Computed values

Task: estimate the GFN1-xTB (tight binding) result for AlGaP2 (space group P-4m2).
Answer: energy of mixing from GaP and AlP in the F-43m structure -46.26 meV/atom